Simulation summary

Crystal, Space group, Method, Remark, Result
Al₆BaNi₂Zn₃, #191, PBEsol, -, line resistivity at 8 nm linewidth and 300 K (square cross-section) 27.2 uOhm cm
CdZr₂, #139, PBEsol, -, line resistivity at 8 nm linewidth and 300 K (square cross-section) 40.4 uOhm cm
AgH₃Sr, #221, linear response in PBEsol, -, λ 0.27
CuKO₂, #63, "r2SCAN with independent particles and HSE06's gap, where absorption reaches 1 per μm", "by direct transitions alone, 0.56 eV above the indirect gap", E(α = 1 μm⁻¹) 3.54 eV
Bi₃Mg₂Zr₃, #193, PBE, -, formation energy per atom -0.12 eV atom⁻¹
NaBa2O, Cmme, r2SCAN, -, average volume per atom 45.4 Å³/atom
KSe, #194, r2SCAN+rVV10, -, formation energy per atom -1.11 eV atom⁻¹
Au₂BaPo₂, #44, r2SCAN+rVV10, -, calculated density 8.51 g/cm^3; energy above the convex hull of competing phases 206 meV per atom; crystal binding energy relative to isolated atoms 3.49 eV atom⁻¹; N(E_F) 0.07 per eV per atom